First-principles data

## amorphous InGaZnO4 generated with a cooling rate of 3 K/ps, O atom (of those within 4 Å) whose 1s level changes most at an O vacancy (charge +2)
r2SCAN with half a core hole results
remark: such values missed their lab check; a learned potential made the glass; some sites aren't minima in HSE06; some sites include a lasting rearrangement of the glass
centroid of the O K-edge absorption (over 528 to 548 eV, with 1 eV broadening, calibrated to ZnO's measured peak, highest of 38 sites): 539.43 eV
scatter (1σ) of the centroid of the O K-edge absorption (over 38 sites): 0.37 eV
centroid of the O K-edge absorption (over 528 to 548 eV, with 1 eV broadening, calibrated to ZnO's measured peak, mean over the 4 sites where it's bonded to 2 In and 2 Ga): 539.00 eV
centroid of the O K-edge absorption (over 528 to 548 eV, with 1 eV broadening, calibrated to ZnO's measured peak, mean over the 5 sites where it's bonded to 2 In, 1 Ga and 1 Zn): 538.55 eV
centroid of the O K-edge absorption (over 528 to 548 eV, with 1 eV broadening, calibrated to ZnO's measured peak, mean over the 3 sites where it's bonded to 3 In): 538.13 eV
centroid of the O K-edge absorption (over 528 to 548 eV, with 1 eV broadening, calibrated to ZnO's measured peak, mean over the 3 sites where it's bonded to 1 In, 2 Ga and 1 Zn): 538.91 eV

## amorphous In-Ga oxide (In:Ga = 1:2), O atom (of those within 4 Å) whose 1s level changes most at an O vacancy (charge +2)
LAK with a full core hole on r2SCAN geometries results
remark: such values missed their lab check; a learned potential made the glass; some sites include a lasting rearrangement of the glass
centroid of the O K-edge absorption (over 528 to 548 eV, with 1 eV broadening, calibrated to ZnO's measured peak, mean over the 8 sites where it's bonded to 3 Ga): 538.85 eV
centroid of the O K-edge absorption (over 528 to 548 eV, with 1 eV broadening, calibrated to ZnO's measured peak, mean over the 5 sites where it's bonded to 2 In and 1 Ga): 538.40 eV
centroid of the O K-edge absorption (over 528 to 548 eV, with 1 eV broadening, calibrated to ZnO's measured peak, mean over the 6 sites where it's bonded to 2 In and 2 Ga): 538.65 eV
centroid of the O K-edge absorption (over 528 to 548 eV, with 1 eV broadening, calibrated to ZnO's measured peak, mean over the 16 sites where it's bonded to 1 In and 2 Ga): 538.56 eV
shift of the onset of the O K-edge absorption (relative to the same atom without the defect, mean over 37 sites): -0.06 eV
shift of the onset of the O K-edge absorption (relative to the same atom without the defect, lowest of 37 sites): -1.85 eV

## amorphous In-Ga-Zn oxide (In:Ga:Zn = 3:1:2), random O atom, defect-free
r2SCAN with a full core hole results
remark: such values missed their lab check; a learned potential made the glass
centroid of the O K-edge absorption (over 528 to 548 eV, with 1 eV broadening, calibrated to ZnO's measured peak, mean over the 5 sites where it's bonded to 2 In and 1 Zn): 538.46 eV
centroid of the O K-edge absorption (over 528 to 548 eV, with 1 eV broadening, calibrated to ZnO's measured peak, mean over the 4 sites where it's bonded to 2 In and 2 Zn): 538.28 eV
centroid of the O K-edge absorption (over 528 to 548 eV, with 1 eV broadening, calibrated to ZnO's measured peak, mean over the 5 sites where it's bonded to 3 In): 538.37 eV
centroid of the O K-edge absorption (over 528 to 548 eV, with 1 eV broadening, calibrated to ZnO's measured peak, mean over the 3 sites where it's bonded to 3 In and 1 Ga): 538.44 eV
centroid of the O K-edge absorption (over 528 to 548 eV, with 1 eV broadening, calibrated to ZnO's measured peak, mean over the 11 sites where it's bonded to 3 In and 1 Zn): 538.29 eV
centroid of the O K-edge absorption (over 528 to 548 eV, with 1 eV broadening, calibrated to ZnO's measured peak, mean over the 7 sites where it's bonded to 1 In, 1 Ga and 1 Zn): 538.42 eV

## a-In–Ga–Zn–O with cation ratio In:Ga:Zn = 3:2:1, O atom (of those within 4 Å) whose 1s level changes most at an O vacancy (charge +2)
r2SCAN with half a core hole results
remark: such values missed their lab check; a learned potential made the glass; some sites aren't minima in HSE06; some sites include a lasting rearrangement of the glass
centroid of the O K-edge absorption (over 528 to 548 eV, with 1 eV broadening, calibrated to ZnO's measured peak, mean over the 3 sites where it's bonded to 3 In): 538.27 eV
centroid of the O K-edge absorption (over 528 to 548 eV, with 1 eV broadening, calibrated to ZnO's measured peak, mean over the 4 sites where it's bonded to 3 In and 1 Ga): 538.80 eV
centroid of the O K-edge absorption (over 528 to 548 eV, with 1 eV broadening, calibrated to ZnO's measured peak, mean over the 3 sites where it's bonded to 4 In): 538.41 eV
centroid of the O K-edge absorption (over 528 to 548 eV, with 1 eV broadening, calibrated to ZnO's measured peak, mean over the 3 sites where it's bonded to 1 In and 2 Ga): 538.68 eV
centroid of the O K-edge absorption (over 528 to 548 eV, with 1 eV broadening, calibrated to ZnO's measured peak, mean over the 5 sites where it's bonded to 1 In, 1 Ga and 1 Zn): 538.88 eV
centroid of the O K-edge absorption (over 528 to 548 eV, with 1 eV broadening, calibrated to ZnO's measured peak, mean over the 3 sites where it's bonded to 1 In, 1 Ga and 2 Zn): 538.68 eV

## a-In–Ga–Zn–O with cation ratio In:Ga:Zn = 2:1:3, O atom (of those within 4 Å) whose 1s level changes most at an O vacancy (charge 0)
r2SCAN with half a core hole results
remark: such values missed their lab check; a learned potential made the glass; some sites may ionize in a larger cell; some sites include a lasting rearrangement of the glass
centroid of the O K-edge absorption (over 528 to 548 eV, with 1 eV broadening, calibrated to ZnO's measured peak, mean over the 4 sites where it's bonded to 2 In and 2 Zn): 538.42 eV
centroid of the O K-edge absorption (over 528 to 548 eV, with 1 eV broadening, calibrated to ZnO's measured peak, mean over the 5 sites where it's bonded to 1 In, 1 Ga and 2 Zn): 538.76 eV
shift of the onset of the O K-edge absorption (relative to the same atom without the defect, mean over 27 sites): -0.46 eV
shift of the onset of the O K-edge absorption (relative to the same atom without the defect, lowest of 27 sites): -1.31 eV
shift of the onset of the O K-edge absorption (relative to the same atom without the defect, highest of 27 sites): 0.03 eV
scatter (1σ) of the shift of the onset of the O K-edge absorption (over 27 sites): 0.30 eV